DFT results

MgMn4Ta4Nb4O24 [P2, monoclinic] by r²SCAN+U -> Mn spin moment magnitude (with SOC) 4.20 Bohr magnetons